Computed values

compound & symmetry & case & theory & calculated smallest direct gap [eV] \\
\hline
barium bismuth aluminum oxide BaBi2Al2O7 & R32, No. 155 & -1% [0001] uniaxial strain & M06-2X & 7.551 \\